* diamond cubic Si (Fd-3m), As on Si's site next to As on Si's site, net spin 0 μB at charge +2 and 1 μB at charge +1: DD-r²SCAN (remark: the pair isn't bound at some charges; such values missed their lab check) relaxation energy (charge +2, from the geometry of charge +1) 0.23 eV, Huang Rhys factor (charge +2, from the geometry of charge +1) 9.2, effective phonon energy (charge +2, along the +2/+1 configuration coordinate) 25 meV, relaxation energy (charge +1, from the geometry of charge +2) 0.18 eV, Huang Rhys factor (charge +1, from the geometry of charge +2) 8.9, effective phonon energy (charge +1, along the +2/+1 configuration coordinate) 21 meV
* alpha-quartz SiO2 (P3_221), Al–vacancy complex (Al(Si)–v(O)), net spin 1 μB at charge 0 and 0 μB at charge -1: DD-r²SCAN (remark: one charge is never the lowest (negative U); such values missed their lab check) relaxation energy (charge 0, from the geometry of charge -1) 1.95 eV, Huang Rhys factor (charge 0, from the geometry of charge -1) 50, effective phonon energy (charge 0, along the 0/-1 configuration coordinate) 34 meV, relaxation energy (charge -1, from the geometry of charge 0) 2.33 eV, Huang Rhys factor (charge -1, from the geometry of charge 0) 41, effective phonon energy (charge -1, along the 0/-1 configuration coordinate) 52 meV
* cubic C (Fd-3m), substitutional Pd impurity (Pd(C)), net spin 2 μB at charge 0 and 3 μB at charge -1: DD-r²SCAN (remark: the spin is unsure; such values missed their lab check) relaxation energy (charge 0, from the geometry of charge -1) 0.22 eV, Huang Rhys factor (charge 0, from the geometry of charge -1) 5.3, effective phonon energy (charge 0, along the 0/-1 configuration coordinate) 41 meV, relaxation energy (charge -1, from the geometry of charge 0) 0.20 eV, Huang Rhys factor (charge -1, from the geometry of charge 0) 5.2, effective phonon energy (charge -1, along the 0/-1 configuration coordinate) 39 meV
* monoclinic InGaZnO4 (P2/m), N–vacancy complex (N(O)–v(Zn)), with its cations ordered, on the O site with 3 In + 1 Zn neighbours at a mean 2.12 Å, and after taking an electron on the O site with 2 Ga + 2 Zn neighbours at a mean 1.99 Å, net spin 0 μB at charge +3 and 1 μB at charge +2: r²SCAN (remark: it has rearranged away from the named sites; the same atoms are lower as another defect; from an extrapolated curve; such values missed their lab check) relaxation energy (charge +2, from the geometry of charge +3) 1.30 eV, Huang Rhys factor (charge +2, from the geometry of charge +3) 34
* 4H-SiC, Ti–H complex (Ti(Si)–H(i)), on the quasi-cubic site of Si, net spin 1 μB at charge 0 and 0 μB at charge -1, in a metastable form at charge 0: DD-r²SCAN (remark: one charge is never the lowest (negative U); such values missed their lab check) relaxation energy (charge 0, from the geometry of charge -1) 0.37 eV, Huang Rhys factor (charge 0, from the geometry of charge -1) 7.0, effective phonon energy (charge 0, along the 0/-1 configuration coordinate) 46 meV, relaxation energy (charge -1, from the geometry of charge 0) 0.51 eV, Huang Rhys factor (charge -1, from the geometry of charge 0) 8.6, effective phonon energy (charge -1, along the 0/-1 configuration coordinate) 54 meV
* alpha-Al2O3, Ag interstitial (Ag(i)), net spin 0 μB at charge +1 and 1 μB at charge 0: DD-r²SCAN (remark: the same atoms are lower as another defect; one charge is never the lowest (negative U); from an extrapolated curve; such values missed their lab check) relaxation energy (charge 0, from the geometry of charge +1) 2.11 eV, Huang Rhys factor (charge 0, from the geometry of charge +1) 55
* zinc-blende GaAs, Fe interstitial (Fe(i)), net spin 4 μB at charge +2 and 3 μB at charge +1, in a metastable form at charge +2: DD-r²SCAN (remark: one charge would lose its carrier to a band; such values missed their lab check) relaxation energy (charge +2, from the geometry of charge +1) 0.11 eV, Huang Rhys factor (charge +2, from the geometry of charge +1) 8.4, effective phonon energy (charge +2, along the +2/+1 configuration coordinate) 12 meV, relaxation energy (charge +1, from the geometry of charge +2) 0.14 eV, Huang Rhys factor (charge +1, from the geometry of charge +2) 9.7, effective phonon energy (charge +1, along the +2/+1 configuration coordinate) 13 meV
* Si2N2O (Cmc21), Cu on Si's site, net spin 1 μB at charge -2 and 0 μB at charge -3: HSE06 (remark: such values missed their lab check) relaxation energy (charge -2, from the geometry of charge -3) 0.88 eV, Huang Rhys factor (charge -2, from the geometry of charge -3) 20, effective phonon energy (charge -2, along the -2/-3 configuration coordinate) 35 meV, relaxation energy (charge -3, from the geometry of charge -2) 0.74 eV, Huang Rhys factor (charge -3, from the geometry of charge -2) 19, effective phonon energy (charge -3, along the -2/-3 configuration coordinate) 30 meV
* ordered Hf0.5Zr0.5O2 (Pc), Y–vacancy complex (Y(Zr)–v(O)), on the O site with 1 Hf + 2 Zr neighbours at a mean 2.11 Å, net spin 0 μB at charge -1 and 1 μB at charge -2, in a metastable form at charge -1: r²SCAN (remark: one charge is never the lowest (negative U); the pair isn't bound at some charges; such values missed their lab check) relaxation energy (charge -1, from the geometry of charge -2) 0.80 eV, Huang Rhys factor (charge -1, from the geometry of charge -2) 21, effective phonon energy (charge -1, along the -1/-2 configuration coordinate) 30 meV, effective phonon energy (charge -2, along the -1/-2 configuration coordinate) 27 meV
* monoclinic HfO2 (P21/c), In on Hf's site next to Lu on Hf's site, net spin 0 μB at charge 0 and 1 μB at charge -1: r²SCAN (remark: one charge is never the lowest (negative U); from an extrapolated curve; such values missed their lab check) relaxation energy (charge 0, from the geometry of charge -1) 2.79 eV
* diamond-cubic Ge, C–N complex (C(Ge)–N(Ge)), net spin 1 μB at charge -2 and 0 μB at charge -3: HISS (remark: it has rearranged away from the named sites; one charge is never the lowest (negative U); such values missed their lab check) relaxation energy (charge -2, from the geometry of charge -3) 0.13 eV, Huang Rhys factor (charge -2, from the geometry of charge -3) 11, effective phonon energy (charge -2, along the -2/-3 configuration coordinate) 12 meV, relaxation energy (charge -3, from the geometry of charge -2) 0.14 eV, Huang Rhys factor (charge -3, from the geometry of charge -2) 11, effective phonon energy (charge -3, along the -2/-3 configuration coordinate) 12 meV
* 2H-AlN, vanadium at the Al position, net spin 1 μB at charge +1 and 2 μB at charge 0: HISS (remark: such values missed their lab check) relaxation energy (charge +1, from the geometry of charge 0) 0.91 eV, Huang Rhys factor (charge +1, from the geometry of charge 0) 9.9, effective phonon energy (charge +1, along the +1/0 configuration coordinate) 87 meV, relaxation energy (charge 0, from the geometry of charge +1) 0.93 eV, Huang Rhys factor (charge 0, from the geometry of charge +1) 11, effective phonon energy (charge 0, along the +1/0 configuration coordinate) 83 meV
* zinc-blende AlAs (F-43m), O on As's site, net spin 0 μB at charge +1 and 1 μB at charge 0: HISS (remark: such values missed their lab check) relaxation energy (charge +1, from the geometry of charge 0) 0.60 eV, Huang Rhys factor (charge +1, from the geometry of charge 0) 25, effective phonon energy (charge +1, along the +1/0 configuration coordinate) 24 meV, relaxation energy (charge 0, from the geometry of charge +1) 0.41 eV, Huang Rhys factor (charge 0, from the geometry of charge +1) 16, effective phonon energy (charge 0, along the +1/0 configuration coordinate) 25 meV
* cubic BAs (F-43m), Mn on B's site, net spin 4 μB at charge 0 and 5 μB at charge -1: r²SCAN (remark: such values missed their lab check) relaxation energy (charge 0, from the geometry of charge -1) 0.07 eV, Huang Rhys factor (charge 0, from the geometry of charge -1) 3.2, effective phonon energy (charge 0, along the 0/-1 configuration coordinate) 20 meV, relaxation energy (charge -1, from the geometry of charge 0) 0.08 eV, Huang Rhys factor (charge -1, from the geometry of charge 0) 3.7, effective phonon energy (charge -1, along the 0/-1 configuration coordinate) 22 meV
* B4 ZnO, N–vacancy complex (N(O)–v(Zn)), net spin 2 μB at charge -1 and 1 μB at charge -2: HSE06 (remark: one charge is never the lowest (negative U); such values missed their lab check) relaxation energy (charge -1, from the geometry of charge -2) 0.67 eV, Huang Rhys factor (charge -1, from the geometry of charge -2) 22, effective phonon energy (charge -1, along the -1/-2 configuration coordinate) 24 meV, relaxation energy (charge -2, from the geometry of charge -1) 0.91 eV, Huang Rhys factor (charge -2, from the geometry of charge -1) 25, effective phonon energy (charge -2, along the -1/-2 configuration coordinate) 32 meV
* zinc-blende BN, Cr at the B position (Cr(B)), net spin 2 μB at charge +1 and 3 μB at charge 0: HISS (remark: such values missed their lab check) relaxation energy (charge +1, from the geometry of charge 0) 0.70 eV, Huang Rhys factor (charge +1, from the geometry of charge 0) 9.2, effective phonon energy (charge +1, along the +1/0 configuration coordinate) 67 meV, relaxation energy (charge 0, from the geometry of charge +1) 0.72 eV, Huang Rhys factor (charge 0, from the geometry of charge +1) 9.2, effective phonon energy (charge 0, along the +1/0 configuration coordinate) 69 meV